HSE06+rVV10 on r²SCAN+rVV10 geometries run on one Hf atom on suspended single-layer 1H-MoTe₂ containing one Mo vacancy, adsorption configuration, supercell of 62 atoms excluding the adatom (remark: the spin state depends on the k-mesh) finished: top filled electronic level, measured from the vacuum level on the side where the atom sits = -5.30 eV, LUMO energy referenced to vacuum at the atom-bearing face = -4.61 eV
r²SCAN+rVV10 run on Sc (single atom) / free-standing pristine 1L GaSe, adsorption configuration, supercell of 64 atoms excluding the adatom finished: top filled electronic level, measured from the vacuum level on the side where the atom sits = -4.98 eV, LUMO energy referenced to vacuum at the atom-bearing face = -4.13 eV
r²SCAN+rVV10 run on lone Nb adatom on a suspended h-BN sheet, one layer thick, with one SW defect, binding site reached from above, in-plane periodic sheet, 72 atoms per cell excluding the adatom (remark: the atom heals the defect) finished: top filled electronic level, measured from the vacuum level on the side where the atom sits = -3.58 eV, LUMO energy referenced to vacuum at the atom-bearing face = -2.70 eV
r²SCAN+rVV10 run on Ca single atom on a free-standing 1H-WS₂ monolayer with a single O-for-S substitution in the top S layer, binding site reached from above, in-plane periodic sheet, 81 atoms per cell excluding the adatom (remark: the spin state depends on the k-mesh) finished: top filled electronic level, measured from the vacuum level on the side where the atom sits = -3.65 eV, LUMO energy referenced to vacuum at the atom-bearing face = -3.57 eV
HSE06+rVV10 on r²SCAN+rVV10 geometries run on Y single atom on a free-standing 1H-WS₂ monolayer with a single O-for-S substitution in the top S layer, binding site reached from above, in-plane periodic sheet, 81 atoms per cell excluding the adatom finished: top filled electronic level, measured from the vacuum level on the side where the atom sits = -3.87 eV, LUMO energy referenced to vacuum at the atom-bearing face = -3.35 eV
r²SCAN+rVV10 run on one Pb atom on a free-standing octahedral (1T) HfS₂ monolayer missing one S atom from its upper face, binding site reached from above, in-plane periodic sheet, 47 atoms per cell excluding the adatom (remark: the spin state depends on the k-mesh) finished: top filled electronic level, measured from the vacuum level on the side where the atom sits = -4.86 eV, LUMO energy referenced to vacuum at the atom-bearing face = -4.77 eV
r²SCAN+rVV10 run on Sc single atom on a free-standing 1H-WSe₂ monolayer with a single O-for-Se substitution in the top Se layer, binding site reached from above, in-plane periodic sheet, 81 atoms per cell excluding the adatom finished: top filled electronic level, measured from the vacuum level on the side where the atom sits = -3.74 eV, LUMO energy referenced to vacuum at the atom-bearing face = -3.41 eV
r²SCAN+rVV10 run on one Cs atom on free-standing monolayer 1T-PtSe2 with two Se vacancies, one in each face and as close as they can be, where it lands, in a periodic sheet of 46 atoms finished: top filled electronic level, measured from the vacuum level on the side where the atom sits = -4.27 eV, LUMO energy referenced to vacuum at the atom-bearing face = -3.77 eV
r²SCAN+rVV10 run on single Cd atom on freestanding h-BN monolayer with a 21.8° tilt grain boundary of pentagon-heptagon (5-7) pairs containing N-N bonds, binding site reached from above, in-plane periodic sheet, 96 atoms per cell excluding the adatom (remark: the cell has a second, opposite boundary) finished: top filled electronic level, measured from the vacuum level on the side where the atom sits = -5.45 eV, LUMO energy referenced to vacuum at the atom-bearing face = -2.10 eV
r²SCAN+rVV10 run on one In atom on free-standing pristine monolayer 1H-MoS₂, at 6% biaxial tension, adsorption configuration, supercell of 81 atoms excluding the adatom (remark: the spin state depends on the k-mesh) finished: top filled electronic level, measured from the vacuum level on the side where the atom sits = -5.04 eV, LUMO energy referenced to vacuum at the atom-bearing face = -4.89 eV
HSE06+rVV10 on r²SCAN+rVV10 geometries run on one Zr adatom on free-standing monolayer h-BN with a four-atom hole (one N and its three neighbours) whose 6 rim atoms each carry one H, adsorption configuration, supercell of 74 atoms excluding the adatom finished: top filled electronic level, measured from the vacuum level on the side where the atom sits = -3.44 eV, LUMO energy referenced to vacuum at the atom-bearing face = -2.09 eV
HSE06+rVV10 on r²SCAN+rVV10 geometries run on one Ga atom on suspended single-layer 1H-MoTe₂ containing one Mo vacancy, adsorption configuration, supercell of 62 atoms excluding the adatom finished: top filled electronic level, measured from the vacuum level on the side where the atom sits = -4.80 eV, LUMO energy referenced to vacuum at the atom-bearing face = -4.28 eV
r²SCAN+rVV10 run on single Hf atom on freestanding 1H-WSe₂ monolayer with two adjacent Se vacancies in the top Se layer, binding site reached from above, in-plane periodic sheet, 79 atoms per cell excluding the adatom finished: top filled electronic level, measured from the vacuum level on the side where the atom sits = -4.95 eV, LUMO energy referenced to vacuum at the atom-bearing face = -3.88 eV